RPBE//rev-vdW-DF2 run on the reaction CH3C(CH)NH2* → CH2C(CH)NH2* + H* on Al/Cu-terminated θ-CuAl2(101) (remark: not checked against measurements; the surface itself rearranges) finished: reaction energy at infinite separation of the adsorbed species = 0.38 eV
r2SCAN+rVV10//rev-vdW-DF2 run on the reaction CH3* → CH2* + H* on Al/Ru-terminated RuAl(110) (remark: not checked against measurements; the slab's lower magnetic state isn't used) finished: reaction energy at infinite separation of the adsorbed species = -0.37 eV
r2SCAN+rVV10//rev-vdW-DF2 run on the reaction cyclo[CH(O)CH2CH2CHCHCH2CH2CH]* → cyclo[C(O)CH2CH2CHCHCH2CH2CH]* + H* on Pt(111) (remark: not checked against measurements) finished: reaction energy at infinite separation of the adsorbed species = -1.00 eV
rev-vdW-DF2 on r2SCAN+rVV10 geometries run on InGaZnO4 glass, reaction In-O + HCl → In-Cl + H-O of one molecule with one In-O bond, at one 2.15 Å bond picked as typical, with the attacked In bonded to 5 O, and the leaving O to 1 Ga, 1 Zn and 2 In at angles of 105°, 106° and 120° to the bond (remark: the same calculation in r2SCAN+rVV10 missed its lab check on reaction energies; a learned potential made the glass; other bonds change too; the search is unsure in glasses with a metal; the molecule falls apart with no barrier) finished: net reaction energy E_rxn (reference: molecule in vacuum and empty glass matrix, negative values favorable) = 1.19 eV
RPBE//r2SCAN+rVV10 run on MgO(111) with a hydroxylated surface of 13.1 bridging OH/nm², etch step *Mg + *OH + HI(g) → *Mg-I + H2O(g) (HI turning OH into H2O), 0.91 nm² cell (remark: not checked against measurements) finished: E(separated products) − E(separated reactants) = -0.32 eV
RPBE//rev-vdW-DF2 run on SiH3SiH_ad → SiH3_ad + SiH_ad on NiSi(010) (Ni/Si-term., b < a < c) (remark: not checked against measurements; a pose with a barely broken bond is lower) finished: reaction energy at infinite separation of the adsorbed species = -0.10 eV
r2SCAN+rVV10//rev-vdW-DF2 run on SiH3Br* → SiH2Br* + H* on the Mo/Si-terminated (110) surface of tetragonal MoSi2 (remark: not checked against measurements) finished: reaction energy at infinite separation of the adsorbed species = 0.16 eV
HSE06-D3(BJ)//r2SCAN+rVV10 run on NH2/NH-terminated β-Si3N4(0001) (6.0 and 6.0 nm⁻², respectively), etch step (*N)2SiF2 + HF(g) + H2O(g) → (*N)SiF3 + *NH + H2O(g) (HF breaking the Si-N back bond, with H2O as the proton's relay; once the site has reacted with 1 HF; the site also has a dative bond to *NH2), 1.50 nm² cell (remark: not checked against measurements; other bonds change too) finished: ΔE_rxn (separated reactants → separated products, most favourable site found) = -1.41 eV